{"compound": "MgO", "space_group": "No. 225", "system": "complex of a Li atom occupying a Mg lattice site and an interstitial H atom (Li_Mg–H_i), q = 0", "method": "r²SCAN", "q_Bader(O) for one atom 1.7 Å from the defect center [e]": -1.51, "q_Bader(O) for one atom 2.0 Å from the defect center [e]": -1.64, "⟨q_Bader⟩ over 2 O atoms at 2.2 Å from the defect centre [e]": -1.66, "q_Bader(O) for one atom 2.3 Å from the defect center [e]": -1.66, "q_Bader(O) for one atom 2.7 Å from the defect center [e]": -1.65, "⟨q_Bader⟩ over 3 Mg atoms at 2.7 Å from the defect centre [e]": 1.67}
{"compound": "AlLuSi", "space_group": "No. 63", "system": "single-crystalline, specularity parameter p = 0, average over crystal orientations", "method": "PBEsol + a Boltzmann size-effect model", "remark": "not checked against measurements; its bulk resistivity comes from a calculation that missed its lab check", "295 K resistivity of a 5 nm-thick film [μΩ cm]": 37.9, "295 K resistivity of a 10 nm-thick film [μΩ cm]": 28.0, "295 K resistivity of a 20 nm-thick film [μΩ cm]": 22.6, "295 K resistivity of a 50 nm-thick film [μΩ cm]": 19.3}
{"compound": "cubic CdTe", "system": "interstitial Li atom (Li_i)", "method": "HSE06 + a hydrogenic model with r2SCAN's band mass", "remark": "a lower state may be missing; spin-orbit coupling matters here, and is left out; this method missed its lab check", "donor level (+/0) above Ev [eV]": 1.56, "donor ionization energy (+/0) [eV]": 0.01, "experiment": "CdTe (F-43m): defect level below the conduction band = 13.9 meV, or 0.0139 eV (for Li, donor, interstitial)"}
{"compound": "amorphous In-Ga oxide (In:Ga = 2:1)", "system": "O atom (bonded to 2 In and 1 Ga; 3.77 Å from the defect) at an O vacancy holding two H (charge +2; as one H on metal and a hydroxyl; the missing O was bonded to 2 In and 2 Ga; nearest metals Ga at 1.8 Å, Ga at 1.9 Å, In at 2.7 Å, In at 3.2 Å and Ga at 3.5 Å)", "method": "LAK on r2SCAN geometries", "remark": "such values missed their lab check; a learned potential made the glass; includes a lasting rearrangement of the glass", "nuclear quadrupole coupling constant C_Q of ¹⁷O [MHz]": 4.08}
{"compound": "zinc-blende GaAs", "space_group": "F-43m", "system": "Ag on Ga's site, in its lowest form at each charge", "method": "DD-r2SCAN", "one third of the trace of the isotropic elastic dipole tensor, Tr(P)/3, in the -2 charge state with the Fermi energy at the valence-band edge (positive if the defect expands the lattice) [eV]": 3.4}
{"compound": "V_O near the interface of orthorhombic Hf0.5Zr0.5O2 with its (100) face on amorphous Al2O3", "system": "2.3 Å into the amorphous Al2O3 from interface 1, total charge +1, reaction: H in the O vacancy → the vacancy + H on a nearby anion", "method": "r2SCAN + transition-state theory with a kT/h prefactor", "remark": "one path at one site in one model; not checked against measurements", "base-10 logarithm of the zero-point-corrected forward rate in s⁻¹ at 125 °C": -29.9, "base-10 logarithm of the zero-point-corrected forward rate in s⁻¹ at 400 °C": -12.2}
{"compound": "ZnGaInO4", "space_group": "No. 10", "system": "complex of a F atom occupying an O lattice site and an interstitial F atom (F_O–F_i), ordered cations, at the O site with nearest neighbours 2 Ga + 2 Zn (d_avg = 1.99 Å), spin moment 1 μB in the +1 charge state and 0 μB in the 0 charge state", "method": "HSE06", "remark": "such barriers missed their lab check, and real ones can be far lower", "classical barrier for electron capture at charge state +1 (configuration-coordinate diagram) [eV]": 0.12}
{"compound": "Si0.5Ge0.5(100), with OH on each dimer's Si and H on its Ge, on alternate sides of the row", "system": "band of the bend of OH bonded to Si (mixed with the Si-O stretch of OH bonded to Si; motion of the slab's own bonds; one mode per cell) at the reacting site after the step O-H* + Hf(NMe2)4 → O-Hf(NMe2)3* + HNMe2, 1.2 nm² cell", "method": "rev-vdW-DF2", "remark": "not checked against measurements; one random arrangement of the alloy; the product may have lower forms", "integrated IR absorption intensity per cell, polarised along the surface normal [km/mol]": 1.7}